{"formula": "Ga₃P₂As", "sg": "No. 12", "xc": "OFR2", "remark": "doubtful: it includes the strain energy of another functional's geometry", "E_form [eV atom⁻¹]": -0.29}
{"formula": "CoNi₂Cu", "sg": "No. 123", "xc": "r²SCAN", "E_form [eV atom⁻¹]": 0.01}